With WC, we obtain for Al2 La1 Sc1 Si2 (#164) a density of states within about 0.2 eV of the Fermi level of 0.316 states/eV per atom.
Calculations on Ca1 La1 Ru2 Sn2 (#99) (biaxially strained by +3% in the (001) plane) with PBEsol yield a density of states within about 0.2 eV of the Fermi level of 0.628 states/eV per atom, an energy relative to the unstrained cell of 23.23 meV/atom and a mean in-plane stress, positive in tension of 5.093 GPa.
Calculations on Ca1 Ga1 Pt2 Si1 (#107) with r2SCAN yield a density of states within about 0.2 eV of the Fermi level of 0.518 states/eV per atom, a Drude plasma energy (mean over directions) of 4.936 eV, a Drude plasma energy (in the basal plane) of 5.060 eV, a Drude plasma energy (along c) of 4.677 eV, a resistivity times mean free path, ρλ (mean over directions) of 11.98 10⁻¹⁶ Ω m² and a resistivity times mean free path, ρλ (in the basal plane) of 10.36 10⁻¹⁶ Ω m².
Calculations on BaPtZn2Si (I4mm) (on the lattice of BaPtZn2Ge) with MS0 yield a density of states within about 0.2 eV of the Fermi level of 0.390 states/eV per atom.